First-principles data

rev-vdW-DF2 gives an ordered monolayer of the thiol C4H10S (R-SH → RS* + ½ H2, R = butyl) on bare Ni(111) (5.5 molecules per nm², 2 per cell) (remark: this kind of calculation missed its lab check) a z_max(molecules) − z_max(uncoated surface), excluding H atoms of 6.6 Å.
r²SCAN with a full core hole gives an O atom (neighbours Zn at 1.84 Å (which has 3 O), Ga at 1.86 Å (4 O), Zn at 1.90 Å (4 O); 3.05 Å from the defect) at an O vacancy (charge +2; the missing O was bonded to 2 Ga and 1 Zn; nearest metals Zn at 2.8 Å, Ga at 3.0 Å, Ga at 3.1 Å, Ga at 3.1 Å and Zn at 3.1 Å) in amorphous InGaZnO4 of low density (5.24 g/cm³) (1 eV broadening, energy scale calibrated to ZnO's measured peak) (remark: not checked against measurements; a learned potential made the glass; includes a lasting rearrangement of the glass) a X-ray absorption cross-section σ at O K-edge peak 1 of 3 of 1.18 Mb, an O K-edge absorption cross section at the 2nd of 3 peaks of 0.52 Mb and a σ_abs at the 3rd of 3 O K-edge peaks of 0.49 Mb.
DFT-r2SCAN predicts that an O atom (bonded to 1 In and 3 Zn; 2.81 Å from the defect) at interstitial H (charge -1; as H on metal; nearest metals Zn at 1.7 Å, Zn at 1.7 Å, Zn at 1.8 Å, In at 2.9 Å and Zn at 3.3 Å) in amorphous In-Ga-Zn oxide (In:Ga:Zn = 5:1:6) (remark: not checked against measurements; a learned potential made the glass; usually not the lowest form at this charge; includes a lasting rearrangement of the glass; without the cell's charged background, about 0.2 eV higher per unit of positive charge; with the core hole its sign may differ) has an O 1s XPS binding energy shift (initial-state approximation) referenced to the mean of all O sites in the defect-free film of 0.12 eV and an initial-state ΔBE(O 1s) vs. the same atom without the defect of -0.31 eV.
r²SCAN on r²SCAN+rVV10 geometries predicts that a surface Ti atom (bonded to 5 N, and to O of the adsorbate; 0.2 Å above the adsorbate-free surface's top heavy atom) beside intact adsorbed butanal on bare TiN(100) (coverage 0.86 per nm²) has a ground-state q_Bader(Ti) of 2.01 e and a net Bader charge of the core-ionized titanium atom, core-hole charge included of 1.65 e.
LDA on r²SCAN+rVV10 geometries gives a free-standing (101) film of 6 cation layers cut from polar orthorhombic (Pca21) HfO2 (polar axis c, with 1 × (OH⁻ added on the positive face and H⁺ added on the negative face) per 36 Å² cell) (remark: not checked against measurements) a surface energy per unit area (mean of both faces, relative to the crystal and free H2O at 0 K) of 1.4 J m-2, an E_form from bulk monoclinic P21/c and free molecular H2O at 0 K of 584.0 meV per cation, an energy of the parent bulk crystal relative to the bulk monoclinic (P21/c) phase of 48.6 meV per cation and a H2O adsorption energy per pair of charges placed on the faces, relative to the clean slab (negative if exothermic) of -3.542 eV.
RPBE//rev-vdW-DF2 gives the reaction Al(C2H5)(Cp)* → Al(Cp)* + C2H5* on Al-terminated Al3Ta(110) (remark: this method puts whole depositions too far uphill) a ΔE_rxn (species adsorbed separately) of 0.01 eV.
ωB97M-V//ωB97X-D3(BJ) predicts that the gas-phase dissociative ionization e⁻ + MePO3H2 → PO(OH)2⁺ + CH3 + 2 e⁻ (parent molecule: methylphosphonic acid) (remark: not checked against measurements) has a thermochemical reaction threshold ΔE(0 K) of 12.02 eV.
HSE06 on r²SCAN+rVV10 geometries predicts that wurtzite MgO with 1 Be for Mg in 16 formula units (stress-free, space group Pm) (remark: not checked against measurements; the wurtzite cell's phonons weren't tested) has a theoretical bandgap of 5.0 eV.
DFT-r2SCAN predicts that polar orthorhombic (Pca21) Hf0.5Zr0.5O2 with Ca on 6.25% of the cation sites and W on 6.25% of the cation sites (stress-free, one quasi-random Hf14Zr14Ca2W2O64 cell, uniform polarization reversal with the polar and spacer layers swapping roles) (remark: not checked against measurements) has a polarization reversal barrier of 34.8 meV per formula unit, an energy difference between the reversed and initial states at fixed dopant positions of -4.3 meV per formula unit and a Psp (half the switching charge along c) of 50.9 μC cm⁻².
HSE06-D3(BJ)//r²SCAN+rVV10 gives the etch reaction CoCl2(s) + 2 pyridine(g) → CoCl2(py)2(g) (py = pyridine) of bulk crystalline CoCl2 (R-3m) (remark: only r2SCAN+rVV10 has a lab check's verdict) an overall reaction energy per atom removed of -0.27 eV.
DFT-PBEsol gives wurtzite GaN with Be on 25% of the cation sites and Si on 25% of the cation sites (stress-free, one quasi-random Ga24Be12Si12N48 cell, single domain) (remark: not checked against measurements) a stress-form piezoelectric constant (e33) of 0.60 C m⁻², a stress-form piezoelectric constant (e31) of -0.27 C m⁻², a stress-form piezoelectric constant (e15) of -0.18 C m⁻² and a clamped-film piezoelectric coefficient e31,f of -0.41 C m⁻².
PBEsol on rescaled r²SCAN geometries predicts that a free-standing 0.59 nm diameter [001] nanowire of iridium monosilicide (Pnma, No. 62) (Ir6Si6 per period, 12 atoms in total) (remark: partly reconstructed from the ideal cut; its moments gain little, and may vanish with more k-points) has a largest local magnetic moment on any atom of 0.32 Bohr magnetons, a minimum atomic magnetic moment m_min (negative when opposite to the largest moment) of 0.00 Bohr magnetons and a summed site magnetic moments Σm_i per 12-atom cell of 0.68 Bohr magnetons.
ωB97M-V//r²SCAN+rVV10 gives H2 adsorbed on a full inhibitor layer of butanethiol (bound by BuSH + OH* → C4H9S* + H2O; 3.0 per nm²) on hydroxylated m-ZrO2(-111) surface (4.5 bridging OH/nm²) (slab cell with a surface area of 1.33 nm²) (remark: r2SCAN+rVV10 missed its lab check on layers' densities and losses; the reference surface relaxed to a lower form) a ΔE_ads for the molecularly adsorbed state (negative = stable) of -0.13 eV.
optB88-vdW//rev-vdW-DF2 predicts that CH3C(O)CHCCH2(ads) → CH3CCHCCH2(ads) + O(ads) on Al3Sc(111) with mixed Al/Sc termination (remark: not checked against measurements) has a ΔE_rxn (species adsorbed separately) of -1.53 eV.
DFT-HSE06 predicts that P on Mo's site in free-standing monolayer 2H-MoTe2 (remark: not checked against measurements) has a formation energy when neutral (from black P and bcc Mo) of 3.41 eV.
DFT-r2SCAN gives a free-standing 1.26 nm thick (100) film of nickel disilicide (Fm-3m, No. 225) (9 atomic planes, both outermost planes Si, [011] transport at 300 K, from projections onto atom-centered spheres) a relative contribution of atomic layer 1 from the top (silicon) to the ballistic conductance of 16.9 %, a relative contribution of atomic layer 2 from the top (nickel) to the ballistic conductance of 14.7 %, a relative contribution of atomic layer 3 from the top (silicon) to the ballistic conductance of 5.4 %, a relative contribution of atomic layer 4 from the top (nickel) to the ballistic conductance of 10.2 % and a relative contribution of atomic layer 5 from the top (silicon) to the ballistic conductance of 5.7 %.